beta-Si3N4 (10-10) (clean surface), Cl atom (bonded to Si of the surface) of reacted AlMe2Cl (split into CH3Al (on N), CH3 (on Si) and Cl (on Si)), adsorbed at a surface density of 0.76 × 10¹⁴ per cm² / r2SCAN ΔSCF on r2SCAN+rVV10 geometries (remark: its lab check passed, but had no case like this; other products may be lower) / Cl 2p3/2 binding energy (referenced to the vacuum level of the adsorbate-free surface, calibrated to one measured line): 205.66 eV
Pca2₁ HfO2 with 6.25% Ti on the cation sites, polar-phase (001) in-plane lattice, ε∥ = -3%, this phase in its lowest-energy epitaxial orientation, single quasirandom Hf30Ti2O64 supercell / DFT (PBEsol) (remark: not checked against measurements) / ΔE relative to the polar Pca2_1 film: -61.1 meV per formula unit